First-principles data

Al$_2$SeS, substitutional Cd impurity at the Al site (next to 1 Al and 3 S) in a sheet, 12.5% Cd doping / r²SCAN+D3(BJ) (remark: doubtful) / valence band maximum below the vacuum level 6.45 eV
InN(10$\bar{1}$0), 9.3 Å thick film / PBE / valence band maximum below the vacuum level 5.13 eV